Calculated properties

[r2SCAN meta-GGA] RbAu(IO3)4 in C2: ρ_calc = 5.34 g/cm3, energy relative to the most stable decomposition products = -7 meV atom⁻¹, E_coh = 2.86 eV per atom